Mg2Si (P63/mmc); DFT (PBEsol); out-of-plane (c-axis) ρλ product 10.84 10⁻¹⁶ Ω m²